DFT results

compound	symmetry	case	theory	remark	result
NbW2	Fmmm	(100) surface, 8.0 Å film	vdW-DF-cx	-	density of states within about 0.2 eV of the Fermi level 1.005 states/eV per atom
PtCu2(001) slab	I4/mmm	19.6 Å film	DFT-LDA	doubtful: it includes the strain energy of another functional's geometry	surface energy 2.1 J/m2
Mn2Fe3(001) slab	C2/m	8.8 Å film	DFT (PBEsol)	-	work function 4.1 eV
Cd5SeTe4	R3m	-	DFT (r2SCAN)	-	mean electron effective mass 0.09 m_e
Pd3Li(111) slab	Pm-3m	9.0 Å film	DFT (r2SCAN)	-	work function 4.7 eV
Zn3S2Se(11-20) slab	P3m1	5.8 Å film	DFT-LDA	-	electron affinity 3.9 eV
rock-salt BaTe	Fm-3m	(110) surface, 5.0 Å film	hybrid DFT (HSE06)	-	calculated band gap 3.1 eV
MgPb3O4	I4mm	-	rev-vdW-DF2	-	volume 19 Å³/atom